DFT results

CuAs7PS7Br (P21/c), Se substituting for Br, 1 in 4 by HSE06+D3(BJ) → substitutional energy 2.03 eV